Calculated properties

compound & space group & system & theory & remark & Eb,p (classical, CC diagram, q = +1 before capture) [eV] \\
\hline
anatase TiO2 & I4_1/amd, No. 141 & N incorporated on the O sublattice, net spin moment: 1 μB for charge +2, 0 μB for charge +1, metastable defect configuration for charge +2 & DD-r²SCAN & one charge is never the lowest (negative U); the host also self-traps holes; from an extrapolated curve; such barriers missed their lab check, and real ones can be far lower & 0.33 \\